loss of one H atom from adsorbed RuHF4 to the Ru(0001) surface, leaving RuF4* and H*
functional: harmonic transition-state theory on RPBE//rev-vdW-DF2
remark: further bonds break past the saddle
log10 of the forward rate constant in s⁻¹ (200 °C): 12.0
log10 of the forward rate constant in s⁻¹ (300 °C): 12.2
log10 of the forward rate constant in s⁻¹ (400 °C): 12.4
log10 of the backward rate constant in s⁻¹ (300 °C, per site at unit coverages): 9.9

isolated sodium atom on a free-standing hexagonal BN monolayer with a single boron vacancy
functional: rev-vdW-DF2 on r2SCAN+rVV10 geometries
remark: not checked against measurements; leaving the opening costs more
barrier to pass through the sheet from where it lands: 3.02 eV

Al2La (space group Fd-3m)
functional: RPBE + defect scattering theory
remark: not checked against measurements; this defect holds the excess only below a site fraction of about 3e-08 at 400 °C
residual resistivity per at.% of excess La (dilute limit, with Al vacancy as the compensating defect): 76.8 μΩ cm

gaseous MoHCp(CO)2
functional: ωB97X-D3(BJ)
dipole moment: 3.51 D

gas-phase dissociation GaH3(py) → GaH3 + pyridine, py: pyridine
functional: B2GP-PLYP-D3(BJ)//ωB97X-D3(BJ)
remark: not checked against measurements
bond dissociation energy at 0 K: 1.00 eV

gas-phase dissociative ionization e⁻ + SnF4(OMe2) → SnF4 + Me2O⁺ + 2 e⁻
functional: B2GP-PLYP-D3(BJ)//ωB97X-D3(BJ)
remark: not checked against measurements
thermochemical threshold energy at 0 K: 10.76 eV

amorphous InGaZnO4 (cooled at 3 K/ps), O atom (bonded to 2 In and 2 Zn; 3.82 Å from the defect) at an O vacancy (charge +2; the missing O was bonded to 3 In; nearest metals In at 1.9 Å, In at 2.3 Å, In at 2.3 Å, Ga at 3.0 Å and Ga at 3.5 Å)
functional: HSE06 on r2SCAN geometries
remark: such values missed their lab check; a learned potential made the glass
quadrupole coupling C_Q of ¹⁷O: -1.18 MHz

otherwise H-covered (0001) surface of 4H-SiC, reaction SiCl2(g) → SiCl2* (addition to dangling bonds; one Si atom bonds to the bare site) at a bare Si atom, adjacent Si-H group, surface supercell of 0.98 nm²
functional: r2SCAN+rVV10
zero-point correction to the reaction energy (from the separated reactants to the product): 0.05 eV

aqueous-phase attack of the OH⁻ ion that cleaves the Si–N bond of Si(NH<sub>2</sub>)F<sub>2</sub>-N(SiH<sub>3</sub>)<sub>2</sub> (a cluster representing silicon nitride), associative alternative to the lowest reaction path identified, at 1 M etchant with 3 more explicit waters
functional: LC-ωPBE-D3(BJ)/SMD//B3LYP-D4
remark: this method missed its lab check; ωB97M-V's Si-N barriers are far below those from measured etch rates
Gibbs energy barrier at 25 °C (largest rise from the reactants or any minimum reached first): 65.2 kJ/mol

AlN(10-10) with one NH<sub>2</sub> on each surface Al atom and one H on each surface N atom, O atom (in ClMoO2; bonded to Mo; accepting an H bond from N; one of 2 alike) of the adsorbed product of the step N-H* + MoO2Cl2 → N-MoO2Cl* + HCl, θ = 1.08 nm⁻²
functional: r2SCAN+rVV10
remark: the product may have lower forms
bond length O-Mo: 1.73 Å
hydrogen-bond length from H to its acceptor (accepted from N): 1.82 Å
height above the adsorbate-free surface's top heavy atom: 0.8 Å

3-atom cluster of titanium on an α-cristobalite SiO<sub>2</sub>(101) slab terminated with 4.9 single silanols nm⁻², lowest-energy isomer identified, without surface reaction
functional: rev-vdW-DF2
remark: the same calculation in r2SCAN+rVV10 missed its lab check; rests on an intact structure that is metastable against reacting with the surface; the flat form isn't level
binding energy per atom against isolated adatoms (positive if bound): 1.62 eV
energy per atom relative to the bulk metal: 2.54 eV
binding energy per atom against free atoms (positive if bound): 2.85 eV

reaction ScCp3(g) + 3 Al(CH3)3(g) → Al3Sc(s) + 24/5 CpH(g) + 33/5 H2(g)
functional: optB88-vdW//rev-vdW-DF2
remark: this method missed its lab check, putting depositions too far uphill
electronic reaction energy: 6.76 eV
reaction free energy with each gas at 1 bar (200 °C): 2.23 eV
reaction free energy with each gas at 1 bar (300 °C): 1.51 eV
reaction free energy with each gas at 1 bar (400 °C): 0.80 eV

thermal ALD cycle RhH(PF<sub>3</sub>)<sub>4</sub>/purge/1,3-cyclohexadiene/purge for Rh growth on Rh(111), doses: 10 Pa for 2 s then 100 Pa for 10 s, with 5 s purges, chd: 1,3-cyclohexadiene
functional: a mean-field microkinetic model on rev-vdW-DF2 (worse than guessing on published processes)
remark: this model missed its lab check; no growth of Rh, with solid C favoured; that may be false, as this functional puts deposition too far uphill; the precursor alone deposits more if its residues can form a compound; not yet steady
net Rh growth per cycle (300 °C): 0.0092 atoms/nm²

gas-phase dissociative electron attachment e⁻ + GeCl3(OSiMe3) → GeCl2(OSiMe3) + Cl⁻
functional: B2GP-PLYP-D3(BJ)//ωB97X-D3(BJ)
remark: not checked against measurements
thermochemical threshold energy at 0 K: 0.38 eV

H-capped silicon (100)-(2×1) surface, one H on each atom of the dimers, reaction SiMe3(NMe2) → SiMe3* + NMe2* (opening one of the surface's Si-Si bonds; SiMe3(NMe2) = (dimethylamino)trimethylsilane), simulation cell cross-section 1.18 nm²
functional: rev-vdW-DF2//r2SCAN+rVV10
remark: not checked against measurements
reaction energy (from the separated reactants to the adsorbed products): -0.01 eV

SiO<sub>2</sub> layer on Si(001) (model no. 2), Si dangling bond (backed by three Si, a model of the Pb1 centre) near the interface, 1.1 Å into the Si from interface 2, total charge 0, reaction: Si• + H2 → Si-H + H
functional: RPBE
remark: one path at one site in one model; the released atom ends up bonded, not free; the same calculation in HSE06 missed its lab check
forward barrier: 0.89 eV
reverse barrier: 0.52 eV
reaction energy (final less initial state): 0.37 eV

alpha-Si3N4 (space group P31c), Fe on Si's site, on the 6c site with 4 N neighbours at a mean 1.74 Å
functional: HSE
remark: this method missed its lab check
lowest stable charge: -2 e

the aqueous reaction NH3 + SiH(SiH3)3 → SiH(NH2)(SiH3)2 + SiH4, undissociated molecules at 1 mol/L in pure water, no explicit solvent
functional: r2SCAN-D4/SMD//B3LYP-D4
remark: checked against only a few measurements
Gibbs energy of reaction at 25 °C: -13.9 kJ/mol

gaseous YF3⁺, doublet, cation of: yttrium trifluoride
functional: ωB97X-D3(BJ)
shortest Y-F distance (center to ligand): 1.912 Å
longest Y-F distance (center to ligand): 2.103 Å
smallest F-Y-F angle: 56 degrees
largest F-Y-F angle: 116 degrees

reaction CH<sub>2</sub>CH(CH)O* + O* → CH<sub>2</sub>CH(C)O* + OH* on the Mo(321) surface
functional: rev-vdW-DF2
remark: this method missed its lab check
activation barrier from the separately adsorbed reactants: 1.44 eV

gas-phase reaction CoCp(C2H4)(CO) → CoCp(CO) + C2H4
functional: PBE0-D3(BJ)
Co-C distance to the leaving ligand in the reactant: 1.991 Å
total Wiberg-Mayer bond order to the leaving ligand: 1.05
Bader charge on the leaving ligand in the reactant: -0.19 e
electronic dissociation energy to unrelaxed fragments: 169 kJ/mol

clean Cu(111), H2O adsorbed on a full inhibitor layer of ethanol (bound by EtOH → C2H5O* + ½ H2; 4.7 per nm²), lateral cell area 1.48 nm², under 10 Pa of gas
functional: transition-state theory on optB88-vdW//r2SCAN+rVV10
remark: r2SCAN+rVV10 missed its lab check on layers' densities and losses; includes a rearrangement of the surface
log10 of the equilibrium fractional coverage by the intact molecule, ignoring reactions (250 °C): -8.2

the product complex of the gas-phase silylation Cu(P(CH3)3)Cp + SiH4 → Cu(P(CH3)3)(SiH3) + CpH, singlet
functional: r2SCAN-D4//ωB97X-D3(BJ)
remark: not checked against measurements
enthalpy at 298 K relative to the separated reactants: 15.9 kJ/mol

clean Co(0001), MoCl5 adsorbed on a full inhibitor layer of (dimethylamino)trimethylsilane (bound by SiMe3(NMe2) → SiC5H14N* + ½ H2; 2.0 per nm²), less one molecule per cell,, lateral cell area 1.47 nm², under 10 Pa of gas
functional: transition-state theory on rev-vdW-DF2//r2SCAN+rVV10
remark: not checked against measurements; with estimated vibrations
log10 of the equilibrium fractional coverage by the intact molecule, ignoring reactions (400 °C): 0.0

non-crystalline HfO<sub>2</sub> with 6.7 surface OH groups per square nanometer, reaction HfCpCl3 → Hf(C5H5)Cl2* + Cl* (HfCpCl3 = trichloro(cyclopentadienyl)hafnium), simulation cell cross-section 1.19 nm²
functional: r2SCAN+rVV10
remark: this method missed its lab check on barriers; one patch of a glass that a learned potential made
activation barrier (from the adsorbed state): 0.69 eV
transition-state energy (relative to the separated reactants): -1.72 eV

reaction SbO<sub>2</sub>F(g) → SbO<sub>2</sub>(g) + F(g)
functional: PBE0-D3(BJ)//ωB97X-D3(BJ)
remark: not checked against measurements
bond dissociation energy at 0 K: 3.51 eV

wurtzite GaN containing 25 at.% lanthanum relative to total cations, no applied stress, one SQS realization with cell contents Ga<sub>36</sub>La<sub>12</sub>N<sub>48</sub>
functional: r²SCAN
remark: not checked against measurements
electromechanical coupling kt²: 2.3 %

the third transition state in the aqueous cleavage of the Si-N bond of Si(NHSiH3)2(OH)-NHSiH3 (a cluster model of silicon nitride) by HF with HCl, 3 further explicit waters, etchant at 1 mol/L, its parts already together, associative path; at this point: Si-N breaks
functional: B3LYP-D4/C-PCM
Si-N distance (bond to the leaving group): 2.589 Å
magnitude of the imaginary frequency: 110 cm-1

C (space group Fd-3m), Cl on C's site, charge +2, spin 1/2, about C3v symmetry, nucleus: Cl with 4 C at 1.73 to 2.05 Å, part of the defect, 2.05 Å from the atom with the most spin
functional: PBEsol on HSE06 geometries
remark: the isotropic part lacks core polarization; in a test radical the isotropic part was over 25% off the all-electron value
isotropic ³⁵Cl hyperfine coupling a: 34.9 MHz
axial ³⁵Cl hyperfine coupling b (A∥ = a + 2b): 29.6 MHz

gaseous Si(OH)⁻, triplet, anion of: hydroxosilicon
functional: B2GP-PLYP-D3(BJ)//ωB97X-D3(BJ)
remark: the singlet is spin-contaminated, so the true gap is probably about twice this
electronic energy of the singlet relative to the triplet: 0.17 eV

W (wolfram) (space group Im-3m), surface step with line direction [1-11] on the (110) plane, no reconstruction, monolayer-high, from the (3 2 -1) vicinal surface with 6.4 Å wide terraces
functional: r2SCAN+rVV10 on rescaled PBEsol geometries
remark: such dipoles came out smaller than the few measured ones
step dipole moment per period (positive if it lowers the work function): 0.211 D

gaseous SnHBr2, name: dibromohydridotin
functional: B2GP-PLYP-D3(BJ)//ωB97X-D3(BJ)
remark: not checked against measurements
vertical ionization energy: 8.79 eV
adiabatic ionization energy: 7.93 eV
vertical electron affinity: 2.56 eV
adiabatic electron affinity: 3.30 eV
anion vertical detachment energy: 3.70 eV